Simulation summary

At the HISS level, P-site Ga (GaP) in zinc-blende indium phosphide (N↑ − N↓ equivalent to 3 μB at q = +1 and 2 μB at q = 0) (remark: the same atoms are lower as another defect; the spin is unsure; such values missed their lab check) shows an emission FWHM at 0 K for electron capture in charge state +1 of 0.19 eV and an emission linewidth at 0 K for hole capture by the 0 charge state of 0.16 eV.

At the DFT-PBEsol level, the band of the twist of SiH2 bonded to C and Si (mixed with the rock of CH3 bonded to Si; one mode per cell) at the reacting site after the step SiH3CH3(g) → SiH2CH3* + H* (at the two atoms of one dimer (bare Si and bare Si)) on clean Si(001)-(2×1) surface (simulation cell of 2.4 nm²) (remark: not checked against measurements; the product may have lower forms) shows an IR intensity per cell from the dynamic dipole normal to the surface of 0.0 km/mol.

According to transition-state theory on ωB97M(2)//PBE0-D3(BJ) with Lindemann falloff, the gas-phase reaction Sc(MeCp)3 → Sc(cyclo[C(CH2)CHCHCHCH])(MeCp) + MeCpH (MeCpH: 1-methylcyclopentadiene) (remark: the same calculation in ωB97M-V missed its lab check on main-group rates; the saddle lies below the separated products; a bond opens before this saddle, over an unknown barrier) has an upper-limit log10 k (k in s⁻¹) at 300 °C with 100 Pa of N2 as bath gas of -4.6.

At the DFT-r2SCAN level, As substitution for Si at the (110) TB in MnP-type NiSi (most stable site, solute coverage of 1 atom per 0.68 nm²) shows a shortest As-Ni distance from the solute of 2.31 Å, a shortest As-Si distance from the solute of 2.65 Å, a Bader charge on the As solute atom of -0.22 e and an arsenic solute atomic volume from Voronoi analysis of 13.1 Å3.

According to DFT-HSE06, substitutional defect (CH)_Te in an unsupported 2H-MoTe2 monolayer (remark: a lower bound, as the guest's own compounds aren't counted; not checked against measurements) has a neutral formation energy, Mo-rich, with C from graphite and H from H2 gas of 1.59 eV and a neutral formation energy, Te-rich, with C from graphite and H from H2 gas of 2.09 eV.

According to r2SCAN+rVV10, a shorted capacitor of wurtzite Al0.67Sc0.33N (0001) between Pt(111) electrodes (6 cation planes thick, ordered alloy with zigzag chains of the rarer cation, fcc Pt strained to fit the film, abrupt single-domain model, at the interface that the polarization points away from) (remark: not checked against measurements) has an interplanar distance from the film's interfacial cation layer to the nearest electrode plane of 2.58 Å, an interface-plane rumpling on the electrode side of 0.40 Å, a total Bader charge in the interface-side half of the electrode slab of 0.67 e/nm², a mean N Bader charge (outermost N sites of the film) of -1.82 e and a height of the film's outermost N atom relative to its last cation plane of 0.51 Å.

At the rev-vdW-DF2 level, substitutional In on one Si site 5.1 Å below the Si-terminated PtSi(011) surface (lattice constants ordered b < a < c) (remark: this method missed its lab check on pure metals) shows a ΔE for host + InH3(g) → host with In in place of one Si + 3/2 H2(g) + Si(s) of -1.45 eV.

At the ωB97X-D3(BJ) level, the gas-phase reaction MoOF4 + SiH3OH → MoO(OSiH3)F3 + HF (second reactant: a molecular model of a lone silanol, in its smallest model; surface modeled: silica) shows a newly formed Mo–O bond distance in product 1 of 1.83 Å, a Mayer bond index for the Mo-O bond formed in the first product of 0.97, a Hirshfeld stockholder charge on the first product's molybdenum atom of 1.10 e, a newly formed H–F bond distance in product 2 of 0.93 Å and a Mayer bond order of the new H-F bond in the second product of 0.97.